Crystal, System, Method, Remark, Result
interstitial H near the interface of amorphous La2O3 on amorphous SiO2, "3.5 Å into the amorphous SiO2 from interface 2, bonded to 1 O at charge +1, bonded to 1 Si at charge -1", DFT-HSE06, one site in one model; this method missed its lab check, "isotropic part of the 1H hyperfine tensor at the atom with the largest spin, charge state 0 1461.2 MHz"
H interstitial near the 4H-SiC(11-20)/nitrided SiO2 interface, "z = 2.3 Å into a-SiO2 (z = 0 at interface 1), nearest bonded atoms 1 N at q = +1 and 1 Si at q = -1", DFT-HSE06, one site in one model; this method missed its lab check, "isotropic part of the 1H hyperfine tensor at the atom with the largest spin, charge state 0 1473.9 MHz"
B on Si's site with added H near the interface of pseudomorphic Si0.75Ge0.25 on Si(001), "Si0.75Ge0.25 side of interface 1, d = 7.6 Å", DFT-HSE06, one site in one model; the passivant doesn't stay bonded at the defect; this method missed its lab check, "isotropic part of the 1H hyperfine tensor at the atom with the largest spin, charge state -1 515.7 MHz"
interstitial H near the interface of pseudomorphic Al0.5Ga0.5N on GaN(0001), "2.6 Å into the Al0.5Ga0.5N from interface 2, the N face, (000-1), of GaN against Al0.5Ga0.5N, bonded to 1 Ga + 1 N at charge +1, bonded to 1 Al + 2 Ga at charge -1", DFT-HSE06, one site in one model; this method missed its lab check, "isotropic part of the 1H hyperfine tensor at the atom with the largest spin, charge state 0 1199.5 MHz"